Within RPBE, La2Rh2Au (space group Cmmm, #65) is found to have an adsorption energy of atomic nitrogen at the GGA-RPBE level of 0.35 eV. Within RPBE, a (01-11)-oriented surface of Mo2Ga (space group P-3m1, #164) is found to have an adsorption energy of atomic nitrogen at the GGA-RPBE level of -0.79 eV. Within RPBE, a (100)-oriented surface of Zr5Si2As2 (space group Cmce, #64) is found to have an adsorption energy of atomic nitrogen at the GGA-RPBE level of -0.92 eV. A (130)-oriented surface of Ca2ZnAs2 (space group Cmc21, #36) was studied in RPBE, where its adsorption energy of atomic nitrogen at the GGA-RPBE level equals 1.02 eV. A (110)-oriented surface of Mg17CdAl11 (space group Cm, #8) was studied in RPBE, where its adsorption energy of atomic nitrogen at the GGA-RPBE level equals -0.60 eV. Within RPBE, the (0001) surface of WOs3 (space group P63/mmc) is found to have an adsorption energy of atomic nitrogen at the GGA-RPBE level of -1.01 eV. Within RPBE, Zr3Cu4Ge2 (space group P-62m, #189) (remark: −1.60 eV on another face) is found to have an adsorption energy of atomic nitrogen at the GGA-RPBE level of -2.13 eV. Within RPBE, a (001)-oriented surface of La6Fe9Al5 (space group I4/mcm, #140) is found to have an adsorption energy of atomic nitrogen at the GGA-RPBE level of -2.23 eV. Sc4Ni3Ga (space group R-3m) was studied in RPBE, where its adsorption energy of atomic nitrogen at the GGA-RPBE level equals -1.65 eV. A (010)-oriented surface of Ho2Nb3Si4 (space group Pnma, #62) was studied in RPBE, where its adsorption energy of atomic nitrogen at the GGA-RPBE level equals -0.90 eV, its RPBE Ead(NH) equals -0.68 eV and its RPBE-calculated ΔE_ads(N) − ΔE_ads(NH) equals -0.22 eV. Within RPBE, a (10-1)-oriented surface of Ba2Ca2Bi3 (space group C2/m, #12) is found to have an adsorption energy of atomic nitrogen at the GGA-RPBE level of 1.04 eV. A (10-10)-oriented surface of Hf3GeN2 (space group P63/mmc, #194) was studied in RPBE, where its adsorption energy of atomic nitrogen at the GGA-RPBE level equals -0.85 eV. Within RPBE, a (0001)-oriented surface of Tb4HgS2 (space group R-3m, #166) is found to have an adsorption energy of atomic nitrogen at the GGA-RPBE level of -2.63 eV. Within RPBE, a (10-10)-oriented surface of Sc3Se (space group P-6m2, #187) is found to have an adsorption energy of atomic nitrogen at the GGA-RPBE level of -3.20 eV. A (0001)-oriented surface of Y4Ir2Cl (space group R-3m, #166) was studied in RPBE, where its adsorption energy of atomic nitrogen at the GGA-RPBE level equals -1.00 eV. Within RPBE, a (121)-oriented surface of Ho2AlSi2 (space group Immm, #71) is found to have an adsorption energy of atomic nitrogen at the GGA-RPBE level of -0.73 eV.